According to rev-vdW-DF2, CHCCHCHCHCCH on Rh(100) has a minimum adsorbate–surface C–Rh distance of 2.03 Å and a longest carbon-carbon bond length in the adsorbate of 1.47 Å.